Simulation summary

DFT (PBEsol) predicts that interstitial Cu in UB2 [P6/mmm] (remark: with one B atom pushed out of its site) has an interstitial copper binding energy of -5.81 eV and a V(host + one Cu atom) − V(host) of 16.8 Å3.

r2SCAN meta-GGA predicts that interstitial Cu (Cu_i) in KIn2VN4 (potassium indium vanadium nitride) [P3_121] (remark: may include the filling of a band) has an interstitial copper binding energy of -2.21 eV.

r2SCAN+rVV10 predicts that interstitial Cu (Cu_i) in Mg5Sc10Zr2Te21Se3 [P3m1] (remark: in a cell of 41 atoms, may include the filling of a band) has an interstitial copper binding energy of -0.18 eV.

r2SCAN meta-GGA predicts that interstitial Cu (Cu_i) in Mg2TiSn2Se8 (magnesium titanium tin selenide) [P2_12_12_1] (remark: may include the filling of a band) has an interstitial copper binding energy of 0.30 eV.

r2SCAN meta-GGA gives interstitial Cu (Cu_i) in pyrochlore Ca2Sb2O7 (remark: may include the filling of a band) an interstitial copper binding energy of -2.53 eV.

r2SCAN meta-GGA gives interstitial Cu in MgS [P4] an interstitial copper binding energy of -0.72 eV and a V(host + one Cu atom) − V(host) of -6.0 Å3.

r2SCAN meta-GGA predicts that interstitial Cu (Cu_i) in Nb9VO25 (niobium vanadium oxide) [I-4] (remark: may include the filling of a band) has an interstitial copper binding energy of -1.49 eV.

r2SCAN+rVV10 predicts that interstitial Cu in Cd6SnSe8 [F-43m] (remark: may include the filling of a band) has an interstitial copper binding energy of 0.24 eV.

r2SCAN+rVV10 predicts that interstitial Cu (Cu_i) in ordered Rb3.5Li0.5Hf11Te24 [P1] (remark: may include the filling of a band) has an interstitial copper binding energy of 0.04 eV.

r2SCAN meta-GGA predicts that interstitial Cu (Cu_i) in γ′-V2O5 has an interstitial copper binding energy of 0.47 eV, a V(host + one Cu atom) − V(host) of -1.5 Å3 and a difference in total cell magnetic moment (with minus without one interstitial Cu atom) of 0.99 Bohr magnetons.

r2SCAN meta-GGA predicts that interstitial Cu (Cu_i) in Na4BiNb3O12 (sodium bismuth niobium oxide) [R-3] has an interstitial copper binding energy of -0.47 eV, a V(host + one Cu atom) − V(host) of 17.1 Å3 and a difference in total cell magnetic moment (with minus without one interstitial Cu atom) of 1 Bohr magnetons.

r2SCAN meta-GGA gives interstitial Cu in MoTeO6 [Pc] an interstitial copper binding energy of -0.25 eV, a V(host + one Cu atom) − V(host) of 25.0 Å3 and a difference in total cell magnetic moment (with minus without one interstitial Cu atom) of 1 Bohr magnetons.

r2SCAN+rVV10 predicts that interstitial Cu (Cu_i) in Mg2Ti3Se8 (magnesium titanium selenide) [P2_13] (remark: may include the filling of a band) has an interstitial copper binding energy of 0.03 eV.

r2SCAN meta-GGA gives interstitial Cu in Li3Zn4AsS8 [P-4] (remark: may include the filling of a band) an interstitial copper binding energy of -0.64 eV.

r2SCAN+rVV10 predicts that interstitial Cu (Cu_i) in Hg8GaGe2AsTe16 [P-4] has an interstitial copper binding energy of 0.14 eV, a V(host + one Cu atom) − V(host) of 23.3 Å3 and a difference in total cell magnetic moment (with minus without one interstitial Cu atom) of 0.00 Bohr magnetons.

r2SCAN+rVV10 predicts that interstitial Cu (Cu_i) in Sc3AlTe4Se2 [I4_1/amd] (remark: in a cell of 40 atoms, may include the filling of a band) has an interstitial copper binding energy of -0.08 eV.